Calculated properties

Q: What does DFT (PBE) give for BiRuO3 (No. 161)?
A: The unit cell dimension a is 5.786 Å, the cell length c is 12.75 Å, the theoretical density is 9.653 g/cm³, the mean nearest-neighbour (NN) spacing is 2.126 Å and the Ru–neighbour distance averaged over the 6 closest atoms is 2.070 Å.

Task: estimate the DFT (r2SCAN) result for Nb2VCN2 (No. 38).
Answer: unit cell dimension a 2.805 Å, unit-cell parameter b 2.920 Å, cell length c 15.11 Å, theoretical density 7.427 g/cm³, mean nearest-neighbour (NN) spacing 2.180 Å and V–neighbour distance averaged over the 6 closest atoms 2.158 Å

Q: What does DFT (PBE) give for La4Ti5Te3O24 (No. 1)?
A: The unit cell dimension a is 7.422 Å, the unit-cell parameter b is 7.433 Å and the cell length c is 10.49 Å.

Task: estimate the DFT (r2SCAN) result for a sheet of TiS3.
Answer: unit cell dimension a 3.416 Å, unit-cell parameter b 5.038 Å and thickness d from the bottommost to the topmost atom 5.664 Å

Q: What does DFT (PBEsol) give for Cs2SiAsP (Ima2)?
A: The unit cell dimension a is 6.283 Å, the unit-cell parameter b is 14.26 Å and the cell length c is 7.485 Å.

Q: What does DFT (PBEsol) give for Sr3Zn4Sb4 (Immm)?
A: The unit cell dimension a is 4.973 Å, the unit-cell parameter b is 7.358 Å, the cell length c is 15.30 Å, the theoretical density is 5.999 g/cm³, the mean nearest-neighbour (NN) spacing is 2.896 Å and the shortest interatomic distance d_min is 2.659 Å.

Q: What does r2SCAN+D3(BJ) give for a Ta_{Mo} center (site 2 of 2) in WMoTe2SSe (No. 1) (site fraction 1/4)?
A: The unit cell dimension a is 3.405 Å, the unit-cell parameter b is 5.862 Å, the cell length c is 14.06 Å, the average bond length at the dopant site (6 nearest neighbors) is 2.646 Å and the lattice volume change on a per-atom basis is 0.459 %.

Task: estimate the DFT (r2SCAN) result for Ga substituting for Si (site 2 of 2) in GeSi5N8 (I-4) (1 in 20).
Answer: unit cell dimension a 6.502 Å, cell length c 6.572 Å, average bond length at the dopant site (4 nearest neighbors) 1.916 Å and lattice volume change on a per-atom basis 1.027 %

Q: What does rev-vdW-DF2 give for WMo3S4Te4 (No. 156)?
A: The unit cell dimension a is 3.344 Å and the cell length c is 26.54 Å.

Q: What does PBE+D3(BJ) give for W3MoS2Se6 (No. 156)?
A: The unit cell dimension a is 3.243 Å and the cell length c is 25.18 Å.

Task: estimate the DFT (r2SCAN) result for a N_{O} center in stishovite (SiO2) (No. 136) (site fraction 1/16).
Answer: unit cell dimension a 4.196 Å, cell length c 2.680 Å, average bond length at the dopant site (3 nearest neighbors) 1.808 Å and lattice volume change on a per-atom basis 0.916 %

Task: estimate the DFT (PBEsol) result for TaNbN2 (No. 44).
Answer: unit cell dimension a 2.930 Å, unit-cell parameter b 5.730 Å, cell length c 5.074 Å, theoretical density 11.77 g/cm³, mean nearest-neighbour (NN) spacing 2.215 Å and shortest interatomic distance d_min 2.215 Å

Task: estimate the DFT (PBE) result for Mn substituting for Na (site 2 of 2) in Na2TaNbO6 (R3) (1 in 6).
Answer: unit cell dimension a 5.504 Å, cell length c 13.83 Å, average bond length at the dopant site (6 nearest neighbors) 2.302 Å and lattice volume change on a per-atom basis -1.416 %

Q: What does DFT (PBEsol) give for GeSiO4 (No. 20)?
A: The unit cell dimension a is 7.060 Å, the unit-cell parameter b is 7.065 Å, the cell length c is 7.000 Å, the theoretical density is 3.133 g/cm³, the mean nearest-neighbour (NN) spacing is 1.649 Å and the shortest interatomic distance d_min is 1.629 Å.

Q: What does DFT (PBE) give for a Ta_{Nb} center in a sheet of NbTe2 (site fraction 1/12)?
A: The unit cell dimension a is 3.689 Å, the thickness d from the bottommost to the topmost atom is 3.720 Å, the average bond length at the dopant site (6 nearest neighbors) is 2.807 Å and the relative change in area per atom is -0.127 %.

Q: What does DFT (PBEsol) give for Pb2SSe (No. 166)?
A: The unit cell dimension a is 4.240 Å, the cell length c is 20.77 Å, the theoretical density is 8.096 g/cm³, the mean nearest-neighbour (NN) spacing is 2.979 Å and the shortest interatomic distance d_min is 2.959 Å.

Task: estimate the DFT (PBE) result for a Si_{Ga} center in GaAl3O6 (No. 146) (site fraction 1/4).
Answer: unit cell dimension a 4.878 Å, cell length c 13.27 Å, average bond length at the dopant site (6 nearest neighbors) 1.862 Å and lattice volume change on a per-atom basis 0.388 %

Q: What does DFT (PBEsol) give for LiGaGe (No. 186)?
A: The unit cell dimension a is 4.196 Å, the cell length c is 6.769 Å, the theoretical density is 4.804 g/cm³, the mean nearest-neighbour (NN) spacing is 2.606 Å and the shortest interatomic distance d_min is 2.542 Å.
As measured, LiGaGe (P63mc) has a = 4.17, c = 6.78 Å (hexagonal, X-ray diffraction) and a density of 4.84 g/cm³ (hexagonal, from lattice constants).

Q: What does DFT (PBEsol) give for HfTaSi2 (R-3m)?
A: The unit cell dimension a is 3.668 Å, the cell length c is 18.14 Å, the theoretical density is 9.794 g/cm³, the mean nearest-neighbour (NN) spacing is 2.583 Å and the shortest interatomic distance d_min is 2.564 Å.

Task: estimate the DFT (PBE) result for Se substituting for P in Pt5ZnP (P4/mmm) (1 in 4).
Answer: unit cell dimension a 3.942 Å, cell length c 7.017 Å, average bond length at the dopant site (8 nearest neighbors) 2.532 Å and lattice volume change on a per-atom basis 1.543 %

Q: What does r2SCAN+D3(BJ) give for WMoTe4 (No. 31)?
A: The unit cell dimension a is 3.494 Å, the unit-cell parameter b is 6.292 Å, the cell length c is 14.17 Å, the theoretical density is 8.425 g/cm³, the mean nearest-neighbour (NN) spacing is 2.738 Å and the avg. interlayer spacing is 7.083 Å.

Task: estimate the DFT (PBE) result for a (111) film of NiTi2 (about 10 Å thick).
Answer: unit cell dimension a 4.132 Å, mean nearest-neighbour (NN) spacing 2.510 Å and thickness d from the bottommost to the topmost atom 8.282 Å

Q: What does DFT (PBEsol) give for a Br_{Te} center in a sheet of In2TeSe (site fraction 1/9)?
A: The unit cell dimension a is 4.152 Å, the thickness d from the bottommost to the topmost atom is 5.520 Å, the average bond length at the dopant site (3 nearest neighbors) is 2.826 Å and the relative change in area per atom is 0.226 %.

Task: estimate the DFT (PBEsol) result for C15 ZrFe2 (Fd-3m).
Answer: unit cell dimension a 6.929 Å
When ZrFe2 (Fd-3m) is measured, a = 7.074 Å (C15 Laves, polycrystal, X-ray diffraction).